{"compound": "Nb2PtNi", "space_group": "P4/mmm, No. 123", "system": "point defect V_Pt^{×}, 32-atom cell, from the pure elements", "method": "MACE-MPA-0 (machine-learned potential)", "defect formation energy [eV]": 3.11}
{"compound": "Ca2Zn7Ga", "space_group": "P-4m2, No. 115", "system": "point defect V_Ca^{×}, 30-atom cell, from the pure elements", "method": "PET-MAD-S 1.6 (machine-learned potential)", "defect formation energy [eV]": 3.16}
{"compound": "SrZnO2", "space_group": "Pnma", "system": "(010) surface, 6.6 Å film", "method": "rigid-ion Morse (force field)", "surface energy [J/m2]": 1.18}
{"compound": "YHf5N6", "space_group": "C2/m", "system": "neutral Hf vacancy (site 1 of 3), 36-atom cell", "method": "GGA-PBEsol", "density of states within about 0.4 eV of the Fermi energy [states/eV per atom]": 0.214}
{"compound": "(100)-oriented InSn3 surface", "space_group": "I4/mmm, No. 139", "system": "9.3 Å film", "method": "r²SCAN", "surface energy [J/m2]": 0.32}
{"compound": "Y3NbFe8", "space_group": "Cm, No. 8", "system": "point defect Nb_Fe^{×} (site 1 of 4), 36-atom cell", "method": "r2SCAN+rVV10", "density of states within about 0.4 eV of the Fermi energy [states/eV per atom]": 0.642, "near-E_F spin polarization [%]": -21.88, "net spin magnetic moment per cell [μ_B]": 40.65, "highest spin magnetic moment among all atomic sites [μ_B]": 2.590}
{"compound": "NiPo", "space_group": "P63/mmc", "system": "(10-10) surface, 14.4 Å film", "method": "GGA-PBEsol", "work function φ [eV]": 4.31}
{"compound": "La3Sb2S", "space_group": "P-3m1", "system": "(10-10) surface, 3.8 Å film", "method": "r²SCAN", "mean nearest-neighbor separation [Å]": 2.923, "separation of the film's two opposite outermost atomic planes [Å]": 2.880, "separation of the closest pair of atoms [Å]": 2.788}
{"compound": "TiTa2Ge2", "space_group": "P4/mbm, No. 127", "method": "v2-sregTM", "density of states within about 0.2 eV of the Fermi energy [states/eV per atom]": 0.323}
{"compound": "Zr2V3Ir", "space_group": "P63/mmc", "system": "(10-10) surface, 4.4 Å film", "method": "HSE", "work function φ [eV]": 3.47}
{"compound": "CoS2O6F2", "space_group": "P-3, No. 147", "method": "r2SCAN+rVV10", "remark": "doubtful", "c [Å]": 6.658, "mean layer spacing [Å]": 6.658}
{"compound": "InGa5Te3Se3", "space_group": "Cm, No. 8", "system": "freestanding sheet, 1 layer", "method": "HSE06+D3", "remark": "doubtful", "CBM depth below vacuum [eV]": 3.28}
{"compound": "(100)-oriented orthorhombic GdAlO3 surface", "system": "10.6 Å film", "method": "GGA-PBEsol", "ionization energy [eV]": 6.17}
{"compound": "NiPSe3", "space_group": "C2/m", "system": "sheet, 1 layer", "method": "GAM", "remark": "not the ground state", "magnetization M [μB/atom]": 0.36}
{"compound": "CrB-type ScSi", "system": "point defect Ru_Si, 1 in 14", "method": "GGA-PBEsol", "substitution energy E_sub [eV]": 1.51}
{"compound": "Y5PdCu4", "space_group": "P4/mmm", "system": "neutral Pd vacancy, 40-atom cell, from the pure elements", "method": "r²SCAN", "defect formation energy [eV]": 2.24}
{"compound": "Hf4AuC2S", "space_group": "P-6m2", "system": "neutral Kr interstitial, 32-atom cell, from the pure elements", "method": "r²SCAN", "remark": "doubtful: it includes the strain energy of another functional's geometry", "defect formation energy [eV]": 7.58}
{"compound": "Ni4CuAl5", "space_group": "P4/mmm, No. 123", "method": "HSE12", "calculated E_g [eV]": 0.00}
{"compound": "Ti6In2O", "space_group": "Fm-3m, No. 225", "method": "r2SCAN+rVV10", "volume [Å³/atom]": 15.9}
{"compound": "Ti2PdZn", "space_group": "F-43m", "system": "In substituting for Zn, 1 in 8", "method": "SOGGA", "density of states within about 0.4 eV of the Fermi energy [states/eV per atom]": 0.867, "near-E_F spin polarization [%]": 71.36, "net spin magnetic moment per cell [μ_B]": 17.11, "highest spin magnetic moment among all atomic sites [μ_B]": 1.076}
{"compound": "Cu2ZnSiTe2Se2", "space_group": "P1", "method": "rSCAN", "remark": "doubtful: it includes the strain energy of another functional's geometry", "energy relative to the composition-weighted average of Cu2ZnSiTe4 and Cu2ZnSiSe4 in their P1 forms [meV per atom]": 14.54}
{"compound": "NbNi2Al", "space_group": "P63/mmc", "method": "PET-OMat-S (machine-learned potential)", "volume [Å³/atom]": 13.7}
{"compound": "PbS2", "space_group": "Pnnm, No. 58", "method": "r²SCAN", "enthalpy of formation [eV per atom]": -0.38}
{"compound": "In4Al3PAs6", "space_group": "R3m, No. 160", "system": "point defect Ti_In (site 1 of 4), 1 in 12", "method": "GGA-PBEsol", "remark": "doubtful: it relaxed to a cell whose proportions differ from the given one's by over 8%", "substitution energy E_sub [eV]": 0.19}
{"compound": "SrTeO4", "space_group": "P2/c, No. 13", "method": "PBEsol+D3(BJ)", "effective mass of electrons [m_0]": 0.48}
{"compound": "Cd6S5Se", "space_group": "P2/m, No. 10", "system": "point defect P_S (site 3 of 3), 1 in 10", "method": "GAM", "remark": "doubtful: it includes the strain energy of another functional's geometry", "substitution energy E_sub [eV]": 2.35}
{"compound": "Ta4B3Sn", "space_group": "P6_3/mmc, No. 194", "system": "point defect V_Ta^{×} (3-fold site), 48-atom cell, from the pure elements", "method": "r²SCAN", "defect formation energy [eV]": 3.54}
{"compound": "GaS", "space_group": "R-3m, No. 166", "system": "point defect I_S, 1 in 14", "method": "rVV10", "substitution energy E_sub [eV]": 1.89}
{"compound": "β-cristobalite SiO2", "space_group": "I-42d", "system": "Be substituting for Si, 1 in 16", "method": "GGA-PBEsol", "substitution energy E_sub [eV]": 6.43}
{"compound": "corundum-type Ti2O3", "space_group": "R-3c, No. 167", "system": "point defect F_O, 16.7% F", "method": "vdW-DF3-opt2", "density of states within about 0.4 eV of the Fermi energy [states/eV per atom]": 0.409}
{"compound": "(10-10)-oriented Ca3NiIn3Ge2 surface", "space_group": "P-62m, No. 189", "system": "6.3 Å film", "method": "r2SCAN+rVV10", "surface energy [J/m2]": 1.18}
{"compound": "CdAl4P4Se", "space_group": "R3m, No. 160", "system": "point defect Al_i^{×}, 40-atom cell, from the pure elements", "method": "WC", "remark": "doubtful: it includes the strain energy of another functional's geometry", "defect formation energy [eV]": 2.93}